PBE0-D3(BJ)/SMD//B3LYP-D4 with 12 explicit outer waters predicts that the reaction [Zr(OH)2(H2O)6]²⁺ + H2O2 ⇌ [Zr(O2)(H2O)6]²⁺ + 2 H2O in aqueous solution (ligand, in any protonation state: peroxide) (remark: not checked against measurements, and ωB97M-V/SMD's mean absolute error on binding constants is 1.8 log units) has a log10 of the equilibrium constant at 25 °C of 8.1.
DD-PBE0 on HSE06 geometries predicts that a germanium interstitial defect in elemental silicon (charge +1, spin 1/2, about C3v symmetry, nucleus: Si with 4 Si at 2.36 Å, 6.75 Å from the atom with the most spin) (remark: this charge is never the stable one; probably depends on the cell's size) has a net spin on the atom (in its Voronoi cell) of 0.005 electrons.
r2SCAN meta-GGA predicts that a Zn atom (neighbours O at 1.88, 1.91, 1.98 and 2.22 Å; nearest metal Zn at 2.93 Å; 3.91 Å from the defect) at interstitial H (charge +1; as a hydroxyl; nearest metals Zn at 2.5 Å, Ga at 2.5 Å, In at 2.6 Å, Zn at 2.6 Å and In at 2.9 Å) in amorphous InGaZnO4 (remark: not checked against measurements; a learned potential made the glass; includes a lasting rearrangement of the glass; without the cell's charged background, about 0.2 eV higher per unit of positive charge; with the core hole its sign may differ) has an initial-state Zn 1s binding-energy shift (relative to its element's mean in the defect-free film) of -0.03 eV and an initial-state Zn 1s binding-energy shift (relative to the same atom without the defect) of 0.45 eV.
LAK on r2SCAN geometries predicts that an O atom (bonded to 1 In, 1 Ga and 1 Zn; 1.85 Å from the defect) at interstitial H (charge -1; as a hydroxyl; nearest metals Ga at 2.4 Å, In at 2.7 Å, In at 2.8 Å, Zn at 3.0 Å and In at 3.0 Å) in a-In–Ga–Zn–O with cation ratio In:Ga:Zn = 1:1:2 (remark: such values missed their lab check; a learned potential made the glass; it may ionize in a larger cell; metals trap two of the electrons, and in HSE06 such forms are almost never as stable as charge +1; includes a lasting rearrangement of the glass) has a quadrupole coupling C_Q of ¹⁷O of 3.56 MHz.
PBE0-D3(BJ)//ωB97X-D3(BJ) gives the gas-phase dissociative ionization e⁻ + ZnCl(OEt) → Zn(OEt) + Cl⁺ + 2 e⁻ (remark: not checked against measurements) a thermochemical threshold energy at 0 K of 17.39 eV.
RPBE ΔSCF on r2SCAN+rVV10 geometries predicts that an N atom (bonded to 2 C and Zr; one of 2 alike) of intact adsorbed Zr(NMe2)4 on Ir(111) surface with a 1/4 ML (2×2) oxygen overlayer in fcc hollow sites (coverage 0.98 per nm²) (remark: not checked against measurements) has a core-level N 1s binding-energy shift (relative to N bonded to 2 C and Zr in gaseous Zr(NMe2)4, after adding the adsorbate-free surface's work function) of 0.09 eV.
optB88-vdW//r2SCAN+rVV10 predicts that the reaction SiH(NMe2)3 → Si(NMe2)3* + H* (SiH(NMe2)3 = tris(dimethylamino)silane) at a full inhibitor layer of (dimethylamino)trimethylsilane (bound by SiMe3(NMe2) → SiC5H14N* + ½ H2; 1.9 per nm²), less one molecule per cell, on bare Ru(0001) (1.57 nm² cell) (remark: not checked against measurements) has a reaction energy (from the separated reactants to the adsorbed products) of -1.97 eV.
harmonic transition-state theory on RPBE//rev-vdW-DF2 predicts that the elementary step SiH2CH3* → CH3* + SiH2* over the Si termination of hexagonal MoSi2(10-11) (remark: the barrier may be far too high, as the path may not begin at the reactant's lowest pose) has a log10 of the forward rate constant in s⁻¹ (200 °C) of 2.8, a log10 of the forward rate constant in s⁻¹ (300 °C) of 4.5, a log10 of the forward rate constant in s⁻¹ (400 °C) of 5.6 and a log10 of the backward rate constant in s⁻¹ (300 °C, per site at unit coverages) of 3.2.
r2SCAN+rVV10 gives polar Pca2₁ ZrO2 containing Ba on 3.12% of cation sites together with compensating O-site vacancies on 1.56% of O sites (stress-free, one quasi-random Zr31BaO63 cell) (remark: not checked against measurements) a mean optical permittivity of 5.03.
r2SCAN+rVV10 predicts that the etch step (*O)SiF3 + SF4(g) → *OSF3 + SiF4(g) (SF4 breaking the last Si-O back bond; once the site has reacted with 2 HF) on amorphous SiO2 with 4.1 OH per nm² (at the Si that starts bonded to F at 1.56, F at 1.57, F at 1.57 and O at 1.60 Å, whose 1.60 Å bond breaks, 1.45 nm² cell) (remark: one patch of a glass that a learned potential made; one site of one small amorphous model; the surface is metastable, as it has a lower form) has a length of the new O-S bond in the product of 1.67 Å.
PBE0-D3(BJ)//ωB97X-D3(BJ) gives the gas-phase dissociative ionization e⁻ + HfCl2(NH2)2 → HfCl(NH2)2⁺ + Cl + 2 e⁻ (remark: not checked against measurements) a thermochemical threshold energy at 0 K of 11.74 eV.
r2SCAN meta-GGA predicts that an interstitial Cu atom at the (11-20) PSF in zinc(II) oxide (space group P6_3mc) (with a shift of 1/2[1-101], charge +1) has a Bader charge of Cu (on the lowest site in the fault) of 0.58 e, a distance from Cu to its nearest atom (on the lowest site in the fault) of 1.865 Å, a Bader charge of Cu (far from the fault) of 0.58 e and a distance from Cu to its nearest atom (far from the fault) of 1.798 Å.
r2SCAN+rVV10 predicts that wurtzite GaN with 25% Mg and 12.5% Nb on the cation sublattice (stress-free, one quasi-random Ga30Mg12Nb6N48 cell) has a volume per cation site of 24.01 Å³, a c/a ratio of 1.600 and a mean internal parameter u of 0.3811.
transition-state theory on optB88-vdW//r2SCAN+rVV10 predicts that tricarbonyl(1,3-cyclohexadiene)ruthenium adsorbed on a full inhibitor layer of acetylacetone (enol) (bound by Hacac → C5H7O2* + ½ H2; 3.4 per nm²) on clean TiN (100) facet (1.78 nm² cell, gas at 10 Pa) (remark: not checked against measurements; its electronic state is in doubt; with estimated vibrations) has a log10 of the equilibrium fractional coverage by the intact molecule, ignoring reactions (250 °C) of -8.5.
r2SCAN+rVV10 gives interstitial Al in zinc-blende InAs (space group F-43m) (remark: this charge state isn't settled) a Bader charge of the Al atom (defect charge +3) of 2.00 e.
r2SCAN+rVV10 predicts that RuCp2 adsorbed on bare RuAl(110) (coverage 1.00 per nm², intact) (remark: at best metastable, as a reacted form is lower in r2SCAN+rVV10) has a net Bader charge on the adsorbate of 0.01 e and a work function change on adsorption of -1.15 eV.